monoclinic (P21/c) ZrO2 with Ge on 6.25% of the cation sites, clamped to the polar phase's (111) plane at 0% biaxial strain, in its own lowest orientation, one quasi-random Zr30Ge2O64 cell / r2SCAN+rVV10 (remark: the monoclinic phase is strongly distorted) / mean Born effective charge of Ge: 4.42 e / mean Born effective charge of Zr: 5.34 e / mean Born effective charge of O: -2.64 e